Computed values

| formula | case | method | remark | ΔH(298 K) relative to separated reactants [kJ/mol] |
|---|---|---|---|---|
| the reactant complex of the gas-phase reaction Mo(MeCp)(CO)2(NO) + Si(NH2)4 → Mo(NHSi(NH2)3)(CO)2(NO) + MeCpH | singlet; second reactant: a molecular model of an amino group; surface modeled: silicon nitride; MeCpH: 1-methylcyclopentadiene | r2SCAN-D4//ωB97X-D3(BJ) | not checked against measurements | -22.1 |
| prereactive complex in the gas-phase abstraction reaction of Br atoms with Si(OCH₃)₄ forming Si(OCH₂)(OCH₃)₃ and HBr | spin multiplicity 2 | PW6B95-D3(BJ)//ωB97X-D3(BJ) | not checked against measurements | -15.7 |
| pre-reaction complex of the gas-phase protolysis Sn(CH₃)₃(OH) + H₂O → Sn(CH₃)₂(OH)₂ + CH₄ | total electron spin 0 | r2SCAN-D4//ωB97X-D3(BJ) | not checked against measurements | -31.1 |
| reactant adduct in the vapor-phase ligand-exchange step BBr(CH₃)₂ + Al(CH₃)₃ → B(CH₃)₃ + Al(CH₃)₂Br | total electron spin 0 | ωB97M-V//ωB97X-D3(BJ) | not checked against measurements | -31.5 |
| product complex of the gas-phase abstraction SiH(N(CH3)2)3 + O → Si(N(CH3)2)3 + OH | triplet electronic state | r2SCAN-D4//ωB97X-D3(BJ) | not checked against measurements | -88.0 |
| reactant adduct in the vapor-phase ligand-exchange step InCl₃ + SiH₂I₂ → InCl₂I + SiH₂ClI | total electron spin 0 | ωB97M-V//ωB97X-D3(BJ) | not checked against measurements | -45.3 |
| intermediate of the gas-phase ligand exchange Pt(CH2CHCH2)2 + SiH3N(CH3)2 → Pt(CH2CHCH2)(N(CH3)2) + SiH3CH2CHCH2 | singlet state, old and new bonds both present | PW6B95-D3(BJ)//ωB97X-D3(BJ) | not checked against measurements | 49.5 |
| complex formed between Pt(CH₃)₂(CO)₂ and CH₃ prior to the gas-phase abstraction yielding Pt(CH₂)(CH₃)(CO)₂ and CH₄ | spin multiplicity 2 | r2SCAN-D4//ωB97X-D3(BJ) | not checked against measurements | -21.8 |